First-principles data

When a sulfur–zinc defect pair (SO–ZnGa) in beta-gallium sesquioxide (space group C2/m) (charge +1, on the O site with 3 Ga at 1.84 to 1.94 Å and the Ga site with 6 O at 1.94 to 2.07 Å, atom: Zn with 5 O at 1.96 to 2.14 Å and 1 S at 2.65 Å, part of the defect) is calculated with r²SCAN ΔSCF (remark: such values missed their lab check, which had only other elements), the Zn 2p core-level binding energy shift relative to substitutional Zn on the Ga site in charge state -1 is 1.13 eV, the initial-state contribution to the Zn 2p core-level shift relative to substitutional Zn on the Ga site in charge state -1 is 1.53 eV and the final-state contribution to the Zn 2p core-level shift relative to Zn on the Ga site in charge state -1 is -0.40 eV. We ran HSE06 ΔSCF on r²SCAN geometries on a Zn atom (neighbours O at 1.99, 1.99, 2.01, 2.02 and 2.32 Å; nearest metal Zn at 3.02 Å; 2.21 Å from the defect) at interstitial H (charge +1; as a hydroxyl; nearest metals Zn at 2.2 Å, Ga at 2.5 Å, Zn at 2.5 Å, Zn at 2.9 Å and Ga at 3.0 Å) in gallium zinc oxide (amorphous, 1 Ga per 2 Zn) (remark: not checked against measurements; a learned potential made the glass; without the cell's charged background, about 0.2 eV higher per unit of positive charge) and found that its XPS chemical shift ΔE$_{b}$ of the Zn 2p level relative to its mean in the defect-free film is 0.10 eV. When a Zn atom (neighbours O at 1.91, 1.94 and 1.96 Å; H at 1.67 Å; nearest metal Zn at 2.76 Å; 1.67 Å from the defect) at interstitial H (charge -1; as H on metal; nearest metals Zn at 1.7 Å, Zn at 1.7 Å, Zn at 1.9 Å, Zn at 3.1 Å and Zn at 3.2 Å) in indium zinc oxide (amorphous, 1 In per 5 Zn) is calculated with LAK ΔSCF on r²SCAN geometries (remark: not checked against measurements; a learned potential made the glass; usually not the lowest form at this charge; without the cell's charged background, about 0.2 eV higher per unit of positive charge), the XPS chemical shift ΔE$_{b}$ of the Zn 2p level relative to its mean in the defect-free film is 0.42 eV. When a Zn atom (neighbours O at 1.89, 1.90 and 1.91 Å; nearest metal Ga at 2.88 Å; 2.32 Å from the defect) at an O vacancy (charge +2; the missing O was bonded to 1 Ga and 3 Zn; nearest metals Zn at 2.3 Å, Zn at 2.4 Å, Zn at 2.5 Å, Ga at 3.1 Å and Zn at 3.4 Å) in gallium zinc oxide (amorphous, 1 Ga per 5 Zn) is calculated with LAK ΔSCF on r²SCAN geometries (remark: not checked against measurements; a learned potential made the glass; includes a lasting rearrangement of the glass; without the cell's charged background, about 0.2 eV higher per unit of positive charge), the XPS chemical shift ΔE$_{b}$ of the Zn 2p level relative to its mean in the defect-free film is 1.01 eV. We ran HSE06 ΔSCF on r²SCAN geometries on a chlorine–vacancy defect pair (ClSe–VZn) in zinc-blende ZnSe (space group F-43m) (charge -1, atom: Zn with 3 Se at 2.43 to 2.44 Å and 1 Cl at 2.48 Å, 2.5 Å from the defect) (remark: such values missed their lab check, which had only other elements) and found that its ΔE$_{B}$(Zn 2p) relative to the perfect crystal is 0.08 eV. When a Zn atom (with a share of the trapped electrons; neighbours O at 1.98, 2.04 and 2.13 Å; nearest metal Ga at 2.56 Å; 1.64 Å from the defect) at an O vacancy with one H 2.1 Å away (charge -1; as H on metal; the missing O was bonded to 1 Ga and 2 Zn; the metals nearest to the vacant site are Ga at 1.5 Å, Zn at 1.6 Å, Zn at 1.9 Å, Ga at 3.3 Å and Zn at 3.4 Å) in amorphous mixed oxide of indium, gallium and zinc in the atomic proportions 1:1:4 is calculated with HSE06 ΔSCF on r²SCAN geometries (remark: not checked against measurements; a learned potential made the glass; it may ionize in a larger cell; metals trap two of the electrons, and in HSE06 such forms are almost never as stable as charge +1; without the cell's charged background, about 0.2 eV higher per unit of positive charge), the XPS chemical shift ΔE$_{b}$ of the Zn 2p level relative to its mean in the defect-free film is 0.13 eV. When the metal atom (of those within 4 Å) whose 1s level changes most at interstitial H (charge +1) in amorphous InGaZnO$_{4}$ quenched at 270 K/ps is calculated with HSE06 ΔSCF on r²SCAN geometries (remark: not checked against measurements; a learned potential made the glass; without the cell's charged background, about 0.2 eV higher per unit of positive charge; some sites include a lasting rearrangement of the glass), the lowest Zn 2p binding energy shift among 13 Zn sites with respect to the Zn average in the defect-free film is -0.05 eV, the Zn 2p core-level shift (CLS) from the mean Zn 2p BE of the defect-free film, maximum across the 13 sites that are Zn is 1.16 eV and the site-averaged Zn 2p CLS in 4-fold oxygen coordination (8 sites, site BE minus mean Zn BE in the defect-free film) is 0.31 eV. We ran LAK ΔSCF on r²SCAN geometries on a Zn atom (neighbours O at 1.93, 1.95 and 1.97 Å; H at 1.64 Å; nearest metal Ga at 2.92 Å; 1.64 Å from the defect) at an O vacancy with one H 2.2 Å away (charge -1; as H on metal; the missing O was bonded to 2 Ga and 1 Zn; the metals nearest to the vacant site are Ga at 1.4 Å, Ga at 1.6 Å, Zn at 2.4 Å, Ga at 2.7 Å and Zn at 3.1 Å) in gallium zinc oxide (amorphous, 5 Ga per 1 Zn) (remark: not checked against measurements; a learned potential made the glass; metals trap two of the electrons; without the cell's charged background, about 0.2 eV higher per unit of positive charge) and found that its XPS chemical shift ΔE$_{b}$ of the Zn 2p level relative to its mean in the defect-free film is -0.26 eV. When a Zn atom (neighbours O at 1.92, 1.94 and 1.98 Å; H at 1.79 Å; nearest metal Ga at 2.89 Å; 1.79 Å from the defect) at an O vacancy holding one H (charge -1; as H on metal; the missing O was bonded to 1 In, 1 Ga and 1 Zn; nearest metals Ga at 1.5 Å, In at 1.8 Å, Zn at 2.3 Å, In at 3.4 Å and Ga at 3.6 Å) in amorphous mixed oxide of indium, gallium and zinc in the atomic proportions 1:4:1 is calculated with LAK ΔSCF on r²SCAN geometries (remark: not checked against measurements; a learned potential made the glass; metals trap two of the electrons, and in HSE06 such forms are almost never as stable as charge +1; without the cell's charged background, about 0.2 eV higher per unit of positive charge), the XPS chemical shift ΔE$_{b}$ of the Zn 2p level relative to its mean in the defect-free film is -0.22 eV. We ran LAK ΔSCF on r²SCAN geometries on a Zn atom (neighbours O at 1.85, 1.87 and 2.02 Å; nearest metal Zn at 2.75 Å; 2.18 Å from the defect) at an O vacancy (charge +2; the missing O was bonded to 3 Zn; nearest metals Zn at 2.1 Å, Zn at 2.2 Å, Zn at 2.8 Å, Zn at 2.8 Å and Zn at 3.2 Å) in indium zinc oxide (amorphous, 1 In per 2 Zn) (remark: not checked against measurements; a learned potential made the glass; without the cell's charged background, about 0.2 eV higher per unit of positive charge) and found that its XPS chemical shift ΔE$_{b}$ of the Zn 2p level relative to its mean in the defect-free film is 1.26 eV. We ran HSE06 ΔSCF on r²SCAN geometries on a Zn atom (neighbours O at 1.96, 1.99, 2.04 and 2.43 Å; H at 1.60 Å; nearest metal Ga at 2.91 Å; 1.6 Å from the defect) at an O vacancy holding one H (charge -1; as H on metal; the missing O was bonded to 2 In and 2 Zn; nearest metals Zn at 1.7 Å, Zn at 1.9 Å, In at 2.4 Å, Zn at 2.5 Å and Ga at 3.2 Å) in amorphous In-Ga-Zn oxide (In:Ga:Zn = 3:1:1) (remark: not checked against measurements; a learned potential made the glass; it may ionize in a larger cell; metals trap two of the electrons, and in HSE06 such forms are almost never as stable as charge +1; includes a lasting rearrangement of the glass; without the cell's charged background, about 0.2 eV higher per unit of positive charge) and found that its XPS chemical shift ΔE$_{b}$ of the Zn 2p level relative to its mean in the defect-free film is -0.06 eV. We ran LAK ΔSCF on r²SCAN geometries on a metal with a share of the trapped electrons at interstitial H (charge -1; with two electrons trapped on metals) in amorphous mixed oxide of indium, gallium and zinc in the atomic proportions 1:2:1 (remark: not checked against measurements; a learned potential made the glass; without the cell's charged background, about 0.2 eV higher per unit of positive charge; some sites may ionize in a larger cell; some sites include a lasting rearrangement of the glass; most sites are probably less stable than at charge +1) and found that its mean Zn 2p core-level binding-energy shift over 10 Zn sites (relative to the Zn mean in the defect-free film) is -0.27 eV, its lowest Zn 2p binding energy shift among 10 Zn sites with respect to the Zn average in the defect-free film is -0.68 eV and its Zn 2p core-level shift (CLS) from the mean Zn 2p BE of the defect-free film, maximum across the 10 sites that are Zn is 0.15 eV.